| Formula | Space group | Method | Compression modulus [GPa] |
|---|---|---|---|
| AgInBi | F4̄3m | PET-OMAD-S (machine-learned potential) | 56 |
| Ti₃MnCr₄ | Im3̄m | MACE-MPA-0 (machine-learned potential) | 133 |
| InSb₃S₂Te₄ | P1 | rVV10 | 24 |
| iron diindium tetrasulfide (FeIn₂S₄) | I4̄2m | DFT (PBEsol) | 32 |
| ordered Cs₀.₅K₂.₅H₂F | C2/m | PET-MAD-S 1.6 (machine-learned potential) | 19 |
| Y₂PTe | R3m | MACE-MPA-0 (machine-learned potential) | 72 |
| Y₃Si₂ | P4/mbm | PET-OMat-S (machine-learned potential) | 73 |
| Ag₃Cu₄ | R3̄m | EAM (force field) | 140 |
| Ti₂Rh₃ | I4/mmm | DFT (PBEsol) | 212 |
| Pb₃S₂Se | P2₁/m | PET-MAD-S 1.6 (machine-learned potential) | 53 |
| CsNa2F3 | Immm | DFT (PBEsol) | 35 |
| La8Sb4AsS3 | C2/m | DFT (PBEsol) | 67 |